Calculated properties

1. ordered PbTe₀.₅S₀.₅ in No. 123: MS2 (remark: doubtful: it includes the strain energy of another functional's geometry) energy of formation -0.36 eV per atom
2. Ni₃Fe in No. 166: DFT-PBEsol energy of formation -0.01 eV per atom
3. HgZnSSe in P4/mmm: DFT-r2SCAN energy of formation -0.26 eV per atom
4. SnBiSbTe₄ in No. 160: r²SCAN+rVV10 energy of formation -0.07 eV per atom
5. TaVS₅ in No. 6: DFT (LDA) energy of formation -0.66 eV per atom
6. Ga2InSbAs2 in P3m1: vdW-DF-C09 energy of formation -0.14 eV per atom
7. AgAu₅Sn₂ in No. 6: MACE-MPA-0 (machine-learned potential) (remark: doubtful: it relaxed to a cell whose proportions differ from the given one's by over 8%) energy of formation -0.07 eV per atom
8. B2NSb in P3m1: DFT-r2SCAN energy of formation 0.78 eV per atom